DFT results

With PBE+D3(BJ), we obtain for B1 Ga1 P2 (R3m) a harmonic mean of the directional hole effective masses of 0.265 m_e, a polycrystalline shear modulus in the Voigt-Reuss-Hill approximation of 81.04 GPa, an isotropic Young's modulus in the Voigt–Reuss–Hill (VRH) scheme of 194.7 GPa, a C11 of 208.9 GPa and a C12 of 46.73 GPa. Calculations on cadmium diarsenide (I4₁22) with PBEsol (remark: doubtful: the gap is so narrow that the bands may be inverted) yield a harmonic mean of the directional hole effective masses of 0.167 m_e. In the lab, it shows a hole mass of 0.094 m_e (tetragonal, single crystal, longitudinal, cyclotron resonance). With WC, we obtain for B1 lead(II) selenide ((001) biaxial strain, ε∥ = +2.25%, ε⊥ = 0) (remark: doubtful: the gap is so narrow that the bands may be inverted) a harmonic mean of the directional hole effective masses of 0.104 m_e. When unstrained PbSe (Fm-3m) is measured, the hole mass is 0.34 m_e (weighted average). With rSCAN, we obtain for ordered Sc₀.₅Al₀.₅N (R3m) (constrained to the GaAlN₂ lattice) (remark: doubtful) a harmonic mean of the directional hole effective masses of 3.403 m_e. Calculations on In1 Lu1 N3 Sc1 (I4mm) with r2SCAN yield a harmonic mean of the directional hole effective masses of 0.368 m_e. With LDA, we obtain for magnesium telluride (Cmc2₁) a harmonic mean of the directional hole effective masses of 0.434 m_e. Calculations on C2 Hf1 Si1 (P3m1) with revPBE yield a harmonic mean of the directional hole effective masses of 0.947 m_e. With GLLB-SC, we obtain for As1 B3 N2 (I-4m2) a harmonic mean of the directional hole effective masses of 0.398 m_e. Calculations on antifluorite dirubidium selenide (Fm-3m) with rSCAN (remark: doubtful) yield a harmonic mean of the directional hole effective masses of 2.648 m_e. Calculations on InAlN2 (P3m1) with r2SCAN yield a harmonic mean of the directional hole effective masses of 0.493 m_e. With r2SCAN, we obtain for disodium selenide (Fm-3m) (constrained to the Na₂S lattice) (remark: doubtful) a harmonic mean of the directional hole effective masses of 0.864 m_e. With PBEsol, we obtain for H1 I3 Na4 (Pm-3m) (remark: doubtful) a harmonic mean of the directional hole effective masses of 2.049 m_e. Calculations on rock-salt sodium iodide with revTPSS yield a harmonic mean of the directional hole effective masses of 0.804 m_e. With PBEsol, we obtain for Ga2 In1 P3 (P3m1) a harmonic mean of the directional hole effective masses of 0.195 m_e. Calculations on N2 Na1 Ta1 (R-3m) with SCAN yield a harmonic mean of the directional hole effective masses of 0.360 m_e. Calculations on Be1 S4 Zn3 (P-43m) with rSCAN yield a harmonic mean of the directional hole effective masses of 0.478 m_e. Calculations on wurtzite germanium carbide with TPSS yield a harmonic mean of the directional hole effective masses of 0.454 m_e. Calculations on Al2 As1 In1 P2 (P3m1) with rSCAN yield a harmonic mean of the directional hole effective masses of 0.264 m_e. With PBEsol, we obtain for Hf1 Pd1 Si1 (F-43m) a harmonic mean of the directional hole effective masses of 0.533 m_e, a polycrystalline shear modulus in the Voigt-Reuss-Hill approximation of 64.91 GPa, an isotropic Young's modulus in the Voigt–Reuss–Hill (VRH) scheme of 171.6 GPa, a C11 of 219.5 GPa and a C12 of 130.5 GPa. Calculations on Al1 In1 N3 Sc1 (P3m1) with PBE yield a harmonic mean of the directional hole effective masses of 0.688 m_e. With PBEsol, we obtain for Ruddlesden-Popper distrontium titanate (under biaxial strain of -3% in the (001) plane) a harmonic mean of the directional hole effective masses of 1.355 m_e, an E(ε) − E(0) of 24.06 meV per atom and an average of the two in-plane principal stresses (tension taken as positive) of -10.00 GPa. Calculations on zinc-blende boron monoarsenide (under an applied pressure of 7.5 GPa) with PBEsol yield a harmonic mean of the directional hole effective masses of 0.232 m_e. Calculations on gallium sesquisulfide (R-3c) with rSCAN yield a harmonic mean of the directional hole effective masses of 0.568 m_e. With mBJ, we obtain for rhombohedral sodium azide (+2% [0001] uniaxial strain) a harmonic mean of the directional hole effective masses of 3.056 m_e. With PBE, we obtain for indium(III) phosphide a harmonic mean of the directional hole effective masses of 0.129 m_e. Measurements on it find a hole mass of 0.4 m_e (sphalerite). With revPBE+D3(BJ), we obtain for tetragonal CsAuBr₃ perovskite (I4/mmm) a harmonic mean of the directional hole effective masses of 0.161 m_e. Calculations on I1 Li1 S3 (P6₃) with PBEsol+D3 yield a harmonic mean of the directional hole effective masses of 0.780 m_e. With PBEsol, we obtain for Al2 As1 Ga1 Sb2 (I-4m2) a harmonic mean of the directional hole effective masses of 0.110 m_e, a polycrystalline shear modulus in the Voigt-Reuss-Hill approximation of 32.48 GPa, an isotropic Young's modulus in the Voigt–Reuss–Hill (VRH) scheme of 82.21 GPa, a C11 of 108.8 GPa and a C12 of 24.47 GPa. Calculations on wurtzite boron monophosphide (under an applied pressure of 8 GPa) with PBE+D3 yield a harmonic mean of the directional hole effective masses of 0.374 m_e. Calculations on aluminium nitride ((0001) biaxial strain, ε∥ = +2%, ε⊥ = 0) with WC yield a harmonic mean of the directional hole effective masses of 0.634 m_e. With MS2, we obtain for cubic rubidium sulphide (remark: doubtful) a harmonic mean of the directional hole effective masses of 3.029 m_e. With PBE, we obtain for cubic K2SiF6 (Fm-3m) (remark: doubtful) a harmonic mean of the directional hole effective masses of 5.922 m_e.